DFT results

compound; system; functional; remark; O K-edge absorption threshold (taken at a cross-section of 0.25 Mb) [eV]; spectral centroid Ec of the oxygen K-edge absorption in the range 528 to 548 eV [eV]; 1st peak energy in O K-XANES (of 4 peaks) [eV]; photon energy of O K-edge absorption peak 2 of 4 [eV]; photon energy at the 3rd of 4 O K-edge absorption maxima [eV]; energy of the 4th of 4 peaks in the oxygen K-edge X-ray absorption spectrum [eV]
amorphous InGaZnO4; "O atom (neighbours Ga at 1.85 Å (which has 4 O), Zn at 1.87 Å (3 O), In at 2.27 Å (6 O), In at 2.39 Å (6 O); 3.02 Å from the defect) at an O vacancy (charge 0; the missing O was bonded to 2 Ga and 1 Zn; nearest metals Ga at 1.6 Å, Ga at 1.6 Å, Zn at 2.0 Å, Zn at 3.8 Å and In at 3.8 Å), 1 eV broadening, energy scale calibrated to ZnO's measured peak"; r2SCAN with half a core hole; "such values missed their lab check; a learned potential made the glass"; 531.82; 538.97; 537.8; 540.1; 544.4; 546.5